Simulation summary

| formula | symmetry | case | method | remark | result |
|---|---|---|---|---|---|
| TaMo2C | P63/mmc | (11-20) surface, 7.5 Å film | HSE03 | - | E_vac − E_F 3.8 eV |
| TaCrP | P31m | neutral interstitial O, 27-atom cell, from the pure elements | DFT (r2SCAN) | - | ΔE_f -0.7 eV |
| Ti₄Nb₃Pt₂ | P3̄m1 | - | DFT (r2SCAN) | - | mean density of states in a window of roughly ±0.2 eV centred on E_F 0.573 states/eV per atom |
| MgAu₅Ag₂ | C2/m | neutral Ag-on-Mg antisite, 32-atom cell, from the pure elements | DFT (PBEsol) | - | ΔE_f 1.5 eV |
| YHfPt₆ | P4/mmm | neutral Pt vacancy (next to 8 Pt and 4 Y), 32-atom cell, from the pure elements | BEEF-vdW | doubtful: it includes the strain energy of another functional's geometry | ΔE_f 1.7 eV |
| Te | Pm3̄m | - | MVS | - | mean density of states in a window of roughly ±0.2 eV centred on E_F 0.537 states/eV per atom; average Fermi velocity 16.02 10⁵ m/s |
| SnGeSi3 | R-3m | Mg substituting for Sn, 1 in 6 | DFT (LDA) | doubtful: it includes the strain energy of another functional's geometry | energy of substitution 1.4 eV |
| Cs2As2P | Fmmm | - | DFT (PBEsol) | - | average electron effective mass 0.51 m_0 |